First-principles data

Σ3 (55-4)//(-1-18) asymmetric tilt boundary about [1-10] in body-centered cubic tungsten by r²SCAN => minimum W-W distance 2.55 Å